DFT results

gaseous Ti(NH2)(NMe2)2⁺, singlet, cation of: amidobis(dimethylamido)titanium
functional: ωB97X-D3(BJ)
length of the shortest bond between central Ti and ligand N: 1.827 Å
longest centre–ligand distance r$_{max}$(Ti–N): 1.862 Å
narrowest N–Ti–N angle: 119 °
maximum N-Ti-N angle: 122 °

gaseous Ti(NMe2)3(SMe)
functional: PBE0-D3(BJ)
shortest Ti-N distance, centre to ligand: 1.872 Å
longest titanium-nitrogen distance from centre to ligand: 1.886 Å
central-atom-to-ligand Ti-S distance: 2.345 Å
intrinsic atomic orbital charge on the central Ti: 1.24 e
Q$_{Bader}$ of the central Ti: 2.04 e

gaseous Ti(NMe2)3(NEt2)
functional: PBE0-D3(BJ)
shortest Ti-N distance, centre to ligand: 1.900 Å
longest titanium-nitrogen distance from centre to ligand: 1.903 Å
intrinsic atomic orbital charge on the central Ti: 1.32 e
Q$_{Bader}$ of the central Ti: 2.12 e

gaseous Ti(NMe2)4(CO)
functional: PBE0-D3(BJ)
shortest Ti-N distance, centre to ligand: 1.886 Å
longest titanium-nitrogen distance from centre to ligand: 1.918 Å
central-atom-to-ligand Ti-C distance: 3.462 Å
intrinsic atomic orbital charge on the central Ti: 1.32 e
Q$_{Bader}$ of the central Ti: 2.12 e